| Compound | System | Functional | Remark | Activation barrier from the adsorbed reactant [eV] |
|---|---|---|---|---|
| reaction Al(CH3CH(CH2)CH3)3* → Al(CH3CH(CH2)CH3)2* + CH3CH(CH2)CH3* on Al-terminated RuAl(100) precovered with 1.2 chd per nm² | 1.61 nm² cell, chd: 1,3-cyclohexadiene | RPBE//rev-vdW-DF2 | the path may rise further; only an estimate, as no saddle converged; the reactant is unbound in this method, so this means little | 0.39 |
| the reaction Hf(NH2)Cl2* → Hf(HCl)(NH)Cl* on Hf/N-terminated HfN(100) | - | rev-vdW-DF2 | this method missed its lab check; the path's real top is probably higher; only an estimate, as no saddle converged | 2.22 |